Computed values

| Compound | Space group | Case | Functional | Remark | Result |
|---|---|---|---|---|---|
| CrN2Sc | R-3m, no. 166 | (10-11) face, terminated by a half layer of Sc, with N beneath, from the bulk band edges | HSE06 | - | electron affinity (EA) 0.36 eV |
| C2H7GdO8S | P-1, no. 2 | (010) face, terminated by H (out of HO), with C (out of CH2O), H2O (out of CH2O), H, C, O (out of HO) and H beneath, from the bulk band edges | r2SCAN+rVV10 | - | electron affinity (EA) 2.29 eV |
| monoclinic ZrO2 | P21/c | Ga on Zr's site next to Ti on Zr's site | PBE0 | the host may rearrange around Ga_Zr–Ti_Zr(+1); the host may rearrange around Ga_Zr–Ti_Zr(+2) | (2+/+) double donor level above the valence band 0.67 eV |
| La5O7S6V3 | Pmmn, no. 59 | (001) face, S-terminated, with 2 La beneath | r2SCAN | - | μ_loc (topmost V atoms) 1.36 μB |
| B3 beryllium sulphide | - | S vacancy | r2SCAN with HSE06 band edges | - | no. of unpaired e⁻ (charge +2) 0.00; no. of unpaired e⁻ (charge +1) 1; no. of unpaired e⁻ (charge 0) 0.00 |
| Ga3InO6 | Cm, no. 8 | - | r2SCAN with HSE06 band edges | The perfect crystal gains by a distortion that a defect or a carrier set off in another calculation, so it is probably unstable at 0 K, and these numbers are for the undistorted form | n-type doping limit below the CBM -0.66 eV |
| Dy2OS2 | P2_1/c, no. 14 | Cl dopant on a S site, site 4e, (x, y, z) = (0.18, 0.63, 0.58), μ limit with the lowest defect E_form | r2SCAN with HSE06 band edges | - | formation energy with the Fermi level at midgap -0.37 eV |
| Ag2Al2S3Se | C2, no. 5 | S vacancy, Wyckoff site 4c, atomic coordinates 0.25, 0.27, 0.7 | HSE06 | - | (2+/0) transition level above the valence band 1.01 eV; (2+/0) transition level below the conduction band 1.91 eV; (0/−) acceptor level above the valence band 2.51 eV; (0/−) acceptor level below the conduction band 0.41 eV |